First-principles data

(11$\bar{2}$0)-oriented Rh$_3$Cu surface [P$\bar{6}$m2], film 8.0 angstroms in thickness; r2SCAN meta-GGA; mean distance to the nearest neighbour 2.529 Å; distance between the film's outermost nuclei 6.479 Å; shortest distance between two atoms 2.489 Å
(11$\bar{2}$0)-oriented In$_3$Ga$_2$As$_4$Sb surface [R3m], film 8.5 angstroms in thickness; r2SCAN meta-GGA; mean distance to the nearest neighbour 2.541 Å; distance between the film's outermost nuclei 7.816 Å; shortest distance between two atoms 2.424 Å
WMo2Se6 [Cm], sheet, 2 layers; r²SCAN+D3(BJ); mean distance to the nearest neighbour 2.527 Å; height between the outermost atoms 9.856 Å; mean spacing of the layers 6.533 Å
(101)-oriented YNi$_2$Cu$_4$ surface [I4/mmm], film 7.6 angstroms in thickness; r2SCAN meta-GGA; mean distance to the nearest neighbour 2.411 Å; distance between the film's outermost nuclei 6.056 Å; shortest distance between two atoms 2.334 Å
(10$\bar{1}$0)-oriented MoNi$_5$ surface [P$\bar{6}$2m], film 11.3 angstroms in thickness; r2SCAN meta-GGA; mean distance to the nearest neighbour 2.442 Å; distance between the film's outermost nuclei 9.999 Å; shortest distance between two atoms 2.392 Å
(010)-oriented Cd$_3$ZnS$_3$Te surface [Cm], film 4.1 angstroms in thickness; HSE06 hybrid DFT; mean distance to the nearest neighbour 2.405 Å; distance between the film's outermost nuclei 3.149 Å; shortest distance between two atoms 2.257 Å
(110)-oriented Pt$_2$AuZn$_3$ surface [P4/mmm], film 8.0 angstroms in thickness; r2SCAN meta-GGA; mean distance to the nearest neighbour 2.632 Å; distance between the film's outermost nuclei 6.332 Å; shortest distance between two atoms 2.557 Å
(101)-oriented AgTaO$_3$ surface [P4/mbm], film 8.0 angstroms in thickness; HSE06 hybrid DFT; mean distance to the nearest neighbour 1.963 Å; distance between the film's outermost nuclei 9.300 Å; shortest distance between two atoms 1.811 Å
TlCdSb, (010) film, about 10 Å thick, with In for the outermost Tl; GGA-PBEsol; mean distance to the nearest neighbour 2.931 Å; height between the outermost atoms 7.645 Å; distance from a replaced site to the nearest atom of the rest of the film 3.196 Å
(010)-oriented Zr$_2$TiC$_2$ surface [C2/m], film 9.3 angstroms in thickness; r2SCAN meta-GGA; mean distance to the nearest neighbour 2.166 Å; distance between the film's outermost nuclei 7.099 Å; shortest distance between two atoms 2.065 Å
(101)-oriented Cd$_2$GeSe$_4$ surface [I$\bar{4}$2m], film 10.5 angstroms in thickness; HSE06 hybrid DFT; mean distance to the nearest neighbour 2.423 Å; distance between the film's outermost nuclei 9.309 Å; shortest distance between two atoms 2.309 Å
(001)-oriented NbZnGa surface [P4/nmm], film 13.6 angstroms in thickness; r2SCAN meta-GGA; mean distance to the nearest neighbour 2.599 Å; distance between the film's outermost nuclei 11.80 Å; shortest distance between two atoms 2.572 Å
(100)-oriented UBiTe surface [P4/nmm], film 8.7 angstroms in thickness; GGA-PBEsol; mean distance to the nearest neighbour 3.069 Å; distance between the film's outermost nuclei 6.931 Å; shortest distance between two atoms 3.002 Å
Ti2WNi [P4/mmm], (110) surface, 4.4 Å film; r2SCAN meta-GGA; mean distance to the nearest neighbour 2.451 Å; distance between the film's outermost nuclei 2.149 Å; shortest distance between two atoms 2.414 Å
(11$\bar{2}$0)-oriented ordered In$_{0.8}$Ga$_{0.2}$As surface [R3m], film 6.4 angstroms in thickness; r2SCAN meta-GGA; mean distance to the nearest neighbour 2.575 Å; distance between the film's outermost nuclei 4.845 Å; shortest distance between two atoms 2.420 Å
(001)-oriented Ca$_3$VN$_3$ surface [Cmcm], film 10.0 angstroms in thickness; HSE06 hybrid DFT; mean distance to the nearest neighbour 2.058 Å; distance between the film's outermost nuclei 7.572 Å; shortest distance between two atoms 1.788 Å